{"compound": "Ba5O4", "space_group": "I4/m", "method": "r2SCAN+rVV10", "modulus of rigidity (G) [GPa]": 30, "modulus of elasticity [GPa]": 75}
{"compound": "Ba3Pd2Sn2", "space_group": "Pbcm", "method": "r2SCAN meta-GGA", "modulus of rigidity (G) [GPa]": 21, "modulus of elasticity [GPa]": 53}
{"compound": "perovskite TmCrO3", "method": "r2SCAN+U", "modulus of rigidity (G) [GPa]": 110, "modulus of elasticity [GPa]": 282}
{"compound": "Y2C", "space_group": "R-3m", "method": "DFT-LDA", "modulus of rigidity (G) [GPa]": 27, "modulus of elasticity [GPa]": 70}
{"compound": "Ta4W5", "space_group": "I4/mmm", "method": "r2SCAN meta-GGA", "modulus of rigidity (G) [GPa]": 92, "modulus of elasticity [GPa]": 247}
{"compound": "YGe3", "space_group": "Cmcm", "method": "DFT (PBEsol)", "modulus of rigidity (G) [GPa]": 57, "modulus of elasticity [GPa]": 139}
{"compound": "ScV2Al20", "space_group": "Fd-3m", "method": "r2SCAN meta-GGA", "modulus of rigidity (G) [GPa]": 62, "modulus of elasticity [GPa]": 154}
{"compound": "SmCu2Al", "space_group": "P63/mmc", "method": "r2SCAN meta-GGA", "modulus of rigidity (G) [GPa]": 29, "modulus of elasticity [GPa]": 77}
{"compound": "ErCu3Se3", "space_group": "R-3", "system": "no spin", "method": "r2SCAN meta-GGA", "modulus of rigidity (G) [GPa]": 28, "modulus of elasticity [GPa]": 74}
{"compound": "Pt2ZnIn2", "space_group": "P-3m1", "method": "r2SCAN meta-GGA", "modulus of rigidity (G) [GPa]": 46, "modulus of elasticity [GPa]": 124}
{"compound": "Sc3ReSi3", "space_group": "Pnma", "method": "r2SCAN meta-GGA", "modulus of rigidity (G) [GPa]": 80, "modulus of elasticity [GPa]": 198}
{"compound": "SrMg(CO3)2", "space_group": "R-3c", "method": "r2SCAN meta-GGA", "modulus of rigidity (G) [GPa]": 32, "modulus of elasticity [GPa]": 86}
{"compound": "Ca2HfO4", "space_group": "Pbam", "method": "r2SCAN+rVV10", "modulus of rigidity (G) [GPa]": 78, "modulus of elasticity [GPa]": 196}
{"compound": "scheelite-type ZrGeO4", "method": "r2SCAN+rVV10", "modulus of rigidity (G) [GPa]": 100, "modulus of elasticity [GPa]": 262}
{"compound": "Sc2O2S", "space_group": "P63/mmc", "method": "r2SCAN+rVV10", "modulus of rigidity (G) [GPa]": 77, "modulus of elasticity [GPa]": 198}
{"compound": "Tb3InS", "space_group": "Pnma", "method": "r2SCAN+rVV10", "modulus of rigidity (G) [GPa]": 40, "modulus of elasticity [GPa]": 101}
{"compound": "CuAl3P2Se2", "space_group": "P-4m2", "method": "r2SCAN meta-GGA", "modulus of rigidity (G) [GPa]": 39, "modulus of elasticity [GPa]": 102}
{"compound": "RbCaBi", "space_group": "P4/nmm", "method": "r2SCAN+rVV10", "modulus of rigidity (G) [GPa]": 10, "modulus of elasticity [GPa]": 24}
{"compound": "β-Sr2CrO4", "space_group": "Pna21", "method": "r2SCAN+U", "modulus of rigidity (G) [GPa]": 40, "modulus of elasticity [GPa]": 101}
{"compound": "L21 Pd2TiAl", "method": "r2SCAN meta-GGA", "modulus of rigidity (G) [GPa]": 32, "modulus of elasticity [GPa]": 91}
{"compound": "Y2GeO2", "space_group": "I4/mmm", "method": "r2SCAN meta-GGA", "modulus of rigidity (G) [GPa]": 31, "modulus of elasticity [GPa]": 82}
{"compound": "AlGeSb", "space_group": "P-3m1", "method": "r2SCAN+rVV10", "modulus of rigidity (G) [GPa]": 33, "modulus of elasticity [GPa]": 83}
{"compound": "Tl5Ag4Te4", "space_group": "C2/m", "method": "r2SCAN+rVV10", "modulus of rigidity (G) [GPa]": 10, "modulus of elasticity [GPa]": 26}
{"compound": "YIn3Se6", "space_group": "R3", "method": "r2SCAN meta-GGA", "modulus of rigidity (G) [GPa]": 19, "modulus of elasticity [GPa]": 53}
{"compound": "CuRuO4", "space_group": "P21/c", "method": "r2SCAN meta-GGA", "modulus of rigidity (G) [GPa]": 71, "modulus of elasticity [GPa]": 191}
{"compound": "YTe2", "space_group": "P4/nmm", "method": "r2SCAN+rVV10", "modulus of rigidity (G) [GPa]": 28, "modulus of elasticity [GPa]": 73}
{"compound": "PtTeSe", "space_group": "P3m1", "method": "r2SCAN+D4", "modulus of rigidity (G) [GPa]": 33, "modulus of elasticity [GPa]": 83}
{"compound": "ZrTa5C5", "space_group": "Cm", "method": "r2SCAN meta-GGA", "modulus of rigidity (G) [GPa]": 179, "modulus of elasticity [GPa]": 439}
{"compound": "In36OsTe17Se18", "space_group": "Cm", "method": "r2SCAN+rVV10", "modulus of rigidity (G) [GPa]": 15, "modulus of elasticity [GPa]": 38}
{"compound": "Cs3Sr2H7", "space_group": "I4/mmm", "method": "r2SCAN meta-GGA", "modulus of rigidity (G) [GPa]": 11, "modulus of elasticity [GPa]": 28}
{"compound": "Cd7ZnTe8", "space_group": "F-43m", "method": "r2SCAN+rVV10", "modulus of rigidity (G) [GPa]": 15, "modulus of elasticity [GPa]": 39}
{"compound": "Ba3Co2O7", "space_group": "Ccce", "method": "r2SCAN meta-GGA", "modulus of rigidity (G) [GPa]": 54, "modulus of elasticity [GPa]": 137}